| formula | symmetry | case | observed | functional | remark | result |
|---|---|---|---|---|---|---|
| beta-Si3N4 | P63/m | Pd on Si's site, net spin 3 μB at charge -1 and 2 μB at charge -2 | - | HSE06 | the spin is unsure | transition level above valence band (-1/-2) 2.66 eV; transition level below conduction band (-1/-2) 3.11 eV |
| an adatom of F on free-standing monolayer 1T-SnSe2 | - | - | - | dielectric-dependent range-separated hybrid r2SCAN | the defect holds the carrier little better than the perfect sheet does; the same atoms are lower as another defect; a charge is only barely stable; such values missed their lab check | transition level above valence band (+2/+1) 0.38 eV; transition level below conduction band (+2/+1) 1.98 eV; transition level relative to the vacuum level (+2/+1) -6.67 eV |
| HfO2 | Pca2_1, No. 29 | V(O)-F(O), charge-state-specific ground-state geometry | - | HSE06 | not checked against measurements | transition level above valence band (+1/0) 5.08 eV; pressure coefficient of the transition level's height above the valence band (+1/0) 4 meV/GPa; pressure coefficient of the transition level's depth below the conduction band (+1/0) 4 meV/GPa |
| β-Ga2O3 | C2/m | S on O's site, in its lowest form at each charge | - | HSE06 | not checked against measurements | transition level above valence band (+2/0) 1.56 eV; pressure coefficient of the transition level's height above the valence band (+2/0) 1 meV/GPa; pressure coefficient of the transition level's depth below the conduction band (+2/0) 46 meV/GPa |
| niobium atom replacing molybdenum in a free-standing 2H-MoTe2 monolayer | - | - | - | r2SCAN+rVV10 with spin–orbit coupling | such values missed their lab check | transition level above valence band (0/-1) 0.31 eV; transition level below conduction band (0/-1) 0.73 eV; transition level relative to the vacuum level (0/-1) -4.64 eV |
| selenium atom replacing gallium in a free-standing GaSe monolayer | - | - | - | HSE06 | such values missed their lab check | transition level above valence band (+1/0) 0.48 eV; transition level below conduction band (+1/0) 2.37 eV; transition level relative to the vacuum level (+1/0) -5.83 eV; transition level above valence band (0/-1) 1.15 eV; transition level below conduction band (0/-1) 1.69 eV; transition level relative to the vacuum level (0/-1) -5.16 eV |
| cuprite (Cu2O) | - | Zn(i) | - | G0W0@r2SCAN + r2SCAN relaxation energies | a lower state may be missing; the guest may have taken a host atom's site; spin-orbit coupling matters here, and is left out; not converged with the cell's size; not checked against measurements | transition level above valence band (+2/+1) 0.34 eV |
| ZrHfO4 | P2_1, No. 4 | C(O), ordered alloy, 2a site coordinated by 2 Zr, 2 Hf and 4 O at an average distance of 2.38 Å | - | HSE06 | an unsure finite-size correction; the host's gap may be too narrow | transition level above valence band (+6/+4) 2.46 eV; transition level below conduction band (+6/+4) 3.28 eV |
| wurtzite GaN | P63mc | interstitial Ar | - | r2SCAN with HSE06 band edges | the carriers may be the host's own; a lower state may be missing; the host's gap may be too narrow | transition level above valence band (+2/+1) 0.56 eV; transition level below conduction band (+2/+1) 2.66 eV; transition level above valence band (+1/0) 1.47 eV; transition level below conduction band (+1/0) 1.75 eV |
| single Ti atom adsorbed on free-standing puckered SnS monolayer | - | - | - | dielectric-dependent range-separated hybrid r2SCAN | the same atoms are lower as another defect; such values missed their lab check | transition level above valence band (+1/-1) 1.61 eV; transition level below conduction band (+1/-1) 1.47 eV; transition level relative to the vacuum level (+1/-1) -4.06 eV |
| Ge | - | Te(Ge) | Ge (Fd-3m): defect level below the conduction band = 0.3 eV (for Te, double donor, second ionization), defect level below the conduction band = 0.1 eV (for Te, double donor, 0/+) | HSE06 | an unsure finite-size correction; spin-orbit coupling matters here, and is left out; this method missed its lab check | transition level above valence band (+2/+1) 0.53 eV; transition level below conduction band (+2/+1) 0.22 eV |
| Si vacancy (V_Si) in an unsupported MoSi2N4 monolayer | - | - | - | r2SCAN+rVV10 | such values missed their lab check | transition level above valence band (0/-1) 0.17 eV; transition level below conduction band (0/-1) 1.74 eV; transition level relative to the vacuum level (0/-1) -5.31 eV |